First-principles data

Crystal	Space group	Theory	Result	experimental value
Sr₄PS₂Cl	Cmmm	r²SCAN	ρ 3.48 g/cm^3; decomposition energy (negative if stable) 9 meV/atom; atomization energy per atom 4.42 eV per atom	-
Cu3Ge3Si5As9	Pmm2	r²SCAN	ρ 4.82 g/cm^3; decomposition energy (negative if stable) 25 meV/atom; atomization energy per atom 3.69 eV per atom; density of states at the Fermi level 0.07 per eV per atom	-
LiTcO₄·3H₂O	P6₃mc	r2SCAN+rVV10	ρ 2.66 g/cm^3; decomposition energy (negative if stable) -8 meV/atom; atomization energy per atom 4.18 eV per atom	-
Na₃O(NO₂)	Amm2	r²SCAN	ρ 2.34 g/cm^3; decomposition energy (negative if stable) 55 meV/atom; atomization energy per atom 3.45 eV per atom	Na3O(NO2) (anti-perovskite type, Pm-3m): density = 2.2 g/cm³ (measured density)
AuAlTe2	Ibam	r2SCAN+rVV10	ρ 6.80 g/cm^3; atomization energy per atom 3.48 eV per atom	-
ordered Cs₀.₅K₁.₅PdH₂	P4/mmm	r²SCAN	ρ 3.44 g/cm^3; decomposition energy (negative if stable) 19 meV/atom; atomization energy per atom 2.37 eV per atom	-
Se₂S₃Cl₂	C2	r2SCAN+D4	ρ 2.81 g/cm^3; decomposition energy (negative if stable) 97 meV/atom	-
SrMg₂Cu₃As₃	P4/nmm	HSE06	ρ 5.49 g/cm^3; decomposition energy (negative if stable) 69 meV/atom	-
α-NaFeO₂	R-3m	r2SCAN+U+rVV10	ρ 4.38 g/cm^3	NaFeO2 (phase not stated): density = 4.05 g/cm³
Mo₂C	P-3m1	PBE	ρ 8.97 g/cm^3; decomposition energy (negative if stable) 68 meV/atom; atomization energy per atom 6.90 eV per atom; density of states at the Fermi level 0.48 per eV per atom	density = 9.06 g/cm³ (Mo2C type, hexagonal, x-ray); Mo2C (β, hexagonal, P63/mmc): cohesive energy = 7.18 eV per atom (atomization energy from thermochemical data at 298 K)
AcSCl	P4/nmm	r²SCAN	ρ 5.44 g/cm^3; decomposition energy (negative if stable) 11 meV/atom; atomization energy per atom 5.29 eV per atom	-
CaSnO3	R-3	r2SCAN+rVV10	ρ 5.18 g/cm^3; decomposition energy (negative if stable) 24 meV/atom; atomization energy per atom 5.40 eV per atom	CaSnO3 (perovskite type, Pnma): density = 5.572 g/cm³ (X-ray cell volume)
MgZrNb₂S₆	Cm	r²SCAN	ρ 4.19 g/cm^3; atomization energy per atom 5.28 eV per atom; density of states at the Fermi level 0.534 per eV per atom	-
Ca₄MnO₅	I4/mmm	r2SCAN+U	ρ 3.70 g/cm^3; decomposition energy (negative if stable) 19 meV/atom	-
Hf₂MnFe₄Ir	Fd-3m	r²SCAN	ρ 11.81 g/cm^3; decomposition energy (negative if stable) 203 meV/atom; atomization energy per atom 5.38 eV per atom; density of states at the Fermi level 0.99 per eV per atom	-
MgV2O4	I41/amd	r²SCAN	ρ 4.31 g/cm^3; decomposition energy (negative if stable) 6 meV/atom	MgV2O4 (magnesiocoulsonite, Fd-3m): density = 4.31 g/cm³